{"formula": "Al2O3 on 4H-SiC(0001)", "case": "C atom (bonded to 3 Si at 1.82 to 1.85 Å and 1 Al at 2.33 Å; 0.0 Å from the defect's centre; 0.9 Å into the 4H-SiC from the interface at the C face (000-1) of 4H-SiC) at a C dangling bond (backed by three Si) (charge -1; 0.9 Å into the 4H-SiC from the interface at the C face (000-1) of 4H-SiC) in a stack", "xc": "r2SCAN ΔSCF on HSE06 geometries", "remark": "atoms' shifts narrowly missed their lab check; one small model of the interface", "C 1s XPS chemical shift from the mean binding energy in the defect-free 4H-SiC interior [eV]": -1.23}
{"formula": "amorphous mixed oxide of indium, gallium and zinc in the atomic proportions 3:1:2", "case": "In atom (bonded to 6 O; 2.67 Å from the defect) at interstitial H (charge -1; as H on metal; nearest metals Zn at 1.8 Å, In at 1.9 Å, Zn at 2.5 Å, In at 2.7 Å and Ga at 3.3 Å)", "xc": "LAK on r2SCAN geometries", "remark": "such values missed their lab check, which had only other elements; a learned potential made the glass; usually not the lowest form at this charge; includes a lasting rearrangement of the glass", "¹¹⁵In quadrupole coupling C_Q (eQV_zz/h) [MHz]": 299}
{"formula": "CH3C(O)CHO(ads) on Cu(111)", "xc": "rev-vdW-DF2", "d_min(O–Cu), adsorbate O to surface Cu [Å]": 1.98, "d_min(C–Cu), adsorbate C to surface Cu [Å]": 2.15, "r(C–H) within the adsorbate [Å]": 1.10, "longest C-C bond length in the adsorbate [Å]": 1.50, "longest carbon-oxygen bond length in the adsorbate [Å]": 1.35}
{"formula": "gas-phase dissociative electron attachment e⁻ + SiH3(NEt2) → SiH2(NEt2) + H⁻", "xc": "ωB97M-V//ωB97X-D3(BJ)", "remark": "not checked against measurements", "thermodynamic threshold energy at 0 K [eV]": 3.03}
{"formula": "amorphous SiO2 with 1.4 free OH per nm²", "case": "etch step (*O)3Si(OH) + HF(g) + HF(g) → (*O)2SiF(OH) + *OH + HF(g) (HF breaking the Si-O back bond, with a second HF as the proton's relay), at the Si that starts bonded to O at 1.62, O at 1.63, O at 1.65 and O at 1.66 Å, whose 1.66 Å bond breaks, 1.45 nm² cell", "xc": "r2SCAN+rVV10", "remark": "not checked against measurements; one patch of a glass that a learned potential made; one site of one small amorphous model; the surface is metastable, as it has a lower form", "reaction energy from separated reactants to separated products [eV]": -2.10, "reaction energy from separated reactants to adsorbed products [eV]": -2.62, "E_des of the gaseous product [eV]": 0.52}
{"formula": "orthorhombic Hf0.5Zr0.5O2 between TiN(111) electrodes", "case": "O atom (bonded to 2 Ti at 2.12 to 2.32 Å and 2 Zr at 2.13 to 2.17 Å; 2.9 Å from the defect's centre; 1.6 Å into the orthorhombic Hf0.5Zr0.5O2 from the electrode's outer plane that the polarization points towards) at Al on Ti's site (in the electrode's outer plane that the polarization points towards) in a stack", "xc": "LAK ΔSCF on r2SCAN geometries", "remark": "atoms' shifts narrowly missed their lab check; one small model of the interface; includes a wider rearrangement of the stack; atoms move off their sites; the stack's own moments are left out", "O 1s core-level shift relative to the same atom in the defect-free structure [eV]": -0.36}
{"formula": "AlH(CH3)F* → AlH(CH3)* + F* on Al/Ir-terminated IrAl(110)", "xc": "optB88-vdW//rev-vdW-DF2", "remark": "the same calculation in rev-vdW-DF2 missed its lab check; the saddle has no imaginary mode on a rigid slab", "transition-state energy relative to the gas-phase reactant [eV]": -1.98}
{"formula": "amorphous In-Ga oxide (In:Ga = 1:1)", "case": "O atom (bonded to 3 In and 1 Ga; 3.53 Å from the defect) at interstitial H (charge -1; as a hydroxyl; nearest metals In at 2.6 Å, In at 2.7 Å, Ga at 2.8 Å, In at 2.8 Å and In at 3.0 Å)", "xc": "LAK on r2SCAN geometries", "remark": "such values missed their lab check; a learned potential made the glass; the structure isn't a minimum in HSE06; metals trap two of the electrons, and in HSE06 such forms are almost never as stable as charge +1; includes a lasting rearrangement of the glass", "¹⁷O QCC (C_Q) [MHz]": 2.21}